Computed values

Task: estimate the PET-MAD-S 1.6 (machine-learned potential) result for TiMo2Si6 (C222, No. 21) (+1.5% shear deformation between [010] and [001]).
Answer: strain-induced change in total energy 1.233 meV/atom and τ 2.013 GPa

Task: estimate the DFT-PBEsol result for MgZnGe2O6 (R3, No. 146) ((0001) in-plane biaxial strain of +1.5%).
Answer: strain-induced change in total energy 5.413 meV/atom and direction-averaged in-plane stress σip (positive for tension) 6.227 GPa

Task: estimate the PET-OMat-S (machine-learned potential) result for Co3Ge2S2 (R-3m, No. 166) (uniaxially strained by -1.2% along [0001]).
Answer: strain-induced change in total energy 1.154 meV/atom and uniaxial stress σ (positive in tension) -2.237 GPa

Task: estimate the optB88-vdW result for ZrWMo2S8 (Pmm2, No. 25) (uniaxially strained by -1% along [100]).
Answer: strain-induced change in total energy 1.043 meV/atom and uniaxial stress σ (positive in tension) -1.798 GPa

Q: What does PET-OMAD-S (machine-learned potential) give for In8AsPSb6 (Imm2, No. 44) (uniaxially strained by +0.75% along [100])?
A: The strain-induced change in total energy is 0.327 meV/atom and the uniaxial stress σ (positive in tension) is 0.423 GPa.

Task: estimate the GFN1-xTB (tight binding) result for ordered Hf0.25Ti0.75O2 (C2/m, No. 12) ((100) in-plane biaxial strain of +3%).
Answer: strain-induced change in total energy 12.99 meV/atom and direction-averaged in-plane stress σip (positive for tension) 7.075 GPa

Q: What does DFT-PBEsol give for ordered Ge0.5Si0.5O2 (C2, No. 5) ((001) in-plane biaxial strain of -1%)?
A: The strain-induced change in total energy is 0.620 meV/atom and the direction-averaged in-plane stress σip (positive for tension) is -0.674 GPa.

Q: What does Buckingham (force field) give for anatase titania ((100) plane strained biaxially by +3%, remaining dimensions unchanged)?
A: The strain-induced change in total energy is 24.65 meV/atom and the direction-averaged in-plane stress σip (positive for tension) is 10.66 GPa.